At the DFT-PBE level, NiFeCo in I4mm, no. 107 shows a density of states within about 0.2 eV of the Fermi level of 1.131 states/eV per atom, a mean Fermi velocity of 2.579 10⁵ m/s, a spin polarisation near the Fermi level of -70.75 %, a largest spin moment on one atom of 2.630 μB, a Drude plasma energy (mean over directions) of 6.018 eV and a Drude plasma energy (in the basal plane) of 6.127 eV.
At the DFT (LDA) level, GaS in Fm-3m shows a density of states within about 0.2 eV of the Fermi level of 0.401 states/eV per atom.
At the DFT-PBE level, a sheet of Mo2SSe3 (+3.2% uniaxial strain along a shortest lattice vector) shows a calculated band gap of 1.35 eV.
At the DFT (LDA) level, Fe2CoNi in Pmmm shows a density of states within about 0.2 eV of the Fermi level of 1.631 states/eV per atom, a mean Fermi velocity of 2.023 10⁵ m/s, a spin polarisation near the Fermi level of 35.77 % and a largest spin moment on one atom of 1.697 μB.